{"formula": "orthorhombic CrO₅V₂", "sg": "No. 63", "xc": "r²SCAN", "bulk modulus [GPa]": 202}
{"formula": "orthorhombic ordered SnTe₀.₅Se₀.₅", "sg": "No. 26", "case": "(010) surface plane", "xc": "r²SCAN+rVV10", "surface energy [J/m²]": 0.3}
{"formula": "hexagonal Au₁₂Ba₃CsLa₄Zn₄", "sg": "No. 191", "xc": "r²SCAN", "surface energy of the lowest termination of the easiest face [J/m²]": 0.18, "work function of the lowest termination of the easiest face [eV]": 2.12}
{"formula": "tetragonal As₂Fe₂Sr", "sg": "No. 139", "xc": "r²SCAN", "energy of formation [eV per atom]": -0.6}
{"formula": "monoclinic B₅DyMgO₁₀", "sg": "No. 14", "xc": "r²SCAN", "energy of formation [eV per atom]": -2.9}
{"formula": "hexagonal N₄Si₂W", "sg": "No. 194", "xc": "r²SCAN+rVV10", "energy of formation [eV per atom]": -1.1}
{"formula": "K3Pd8Hg", "sg": "R3m", "case": "(0001) surface", "xc": "r²SCAN+rVV10", "surface energy [J/m²]": 0.9}
{"formula": "Nd2MgCu2", "sg": "P4/mbm", "xc": "r²SCAN", "shear modulus [GPa]": 18, "Young's modulus [GPa]": 48}
{"formula": "rhombohedral AsBi", "sg": "No. 146", "xc": "r²SCAN+rVV10", "volume [Å³ per atom]": 30}
{"formula": "rhombohedral ordered Hg₀.₅Cd₁.₅Ta₂O₇", "sg": "No. 166", "case": "(112̄0) surface plane", "xc": "r²SCAN", "surface energy [J/m²]": 1.2}
{"formula": "orthorhombic CuO₆Ru₂", "sg": "No. 71", "xc": "r²SCAN+U", "calculated least direct gap [eV]": 0.12}
{"formula": "orthorhombic GdO₄Pa", "sg": "No. 59", "xc": "r²SCAN", "density [g/cm³]": 9.46, "energy above competing phases [meV/atom]": 15, "cohesive energy [eV/atom]": 7.58}